Simulation summary

Calculations on CaU3P4 (Cmmm) with r²SCAN yield a mean Bader basin volume (Ca) of 13.4 Å³, a mean Bader basin volume (U) of 21.3 Å³ and a mean Bader basin volume (P) of 27.8 Å³.